| crystal | system | theory | remark | E_ads (negative if bound) [eV] |
|---|---|---|---|---|
| O2 on Ru(0001) with 3.1 Me-amd nm⁻² preadsorbed | 1.59 nm² cell, Me-amd: N,N'-dimethylacetamidinate | RPBE//rev-vdW-DF2 | the same calculation in rev-vdW-DF2 missed its lab check on clean surfaces | -1.51 |